Calculated properties

Compound, Space group, Case, Theory, Remark, Result
monoclinic Na3TiCl6 (sodium hexachlorotitanate(III)), #14, -, r2SCAN+U, -, "rms displacement at 298 K (Na, a) 0.184 Å; rms displacement at 298 K (Na, b) 0.161 Å; rms displacement at 298 K (Na, c) 0.213 Å; rms displacement at 298 K (Ti, a) 0.120 Å; rms displacement at 298 K (Ti, b) 0.112 Å; rms displacement at 298 K (Ti, c) 0.120 Å"
monoclinic Ni4Ti2HfAs4, #6, conduction-band electrons, r2SCAN+SOC, "The undoped crystal's own electrons and holes change the coefficient by 10 μV/K or more up to 10²¹ per cm³ at 300 K, up to 10²¹ at 600 K and up to 10²¹ at 900 K, and the second set's often at heavier doping and lower temperature too. Those values hang on the overlap, and on giving electrons and holes the same relaxation time. r2SCAN can close a real gap. HSE06 gives these bands no gap", Seebeck coefficient at 600 K (doping 1e+18 per cm³) -2 μV/K; Seebeck coefficient at 600 K (doping 1e+19 per cm³) -3 μV/K; Seebeck coefficient at 600 K (doping 1e+20 per cm³) -6 μV/K; Seebeck coefficient at 600 K (doping 1e+21 per cm³) -36 μV/K